DFT results

| Crystal | System | Theory | Remark | ΔEB(In 3d5/2) relative to the substrate line [eV] | Initial-state term of ΔEB(In 3d5/2) relative to the substrate line [eV] | Final-state (screening) contribution to the In 3d5/2 binding energy shift from the substrate line [eV] |
|---|---|---|---|---|---|---|
| amorphous InGaZnO4 with 6.9 OH per nm² | surface In atom (bonded to 4 O, and to Cl of the adsorbate; 1.4 Å below the adsorbate-free surface's top heavy atom) beside intact adsorbed InCl3, coverage 0.86 per nm² | r2SCAN ΔSCF on r2SCAN+rVV10 geometries | its lab check passed, but had no case like this; one small patch, and a learned potential made the glass; the surface is metastable, as it has a lower form; partly dissociated, with a bond stretched by over 18%; a bond of the surface opens | 0.78 | 0.58 | 0.20 |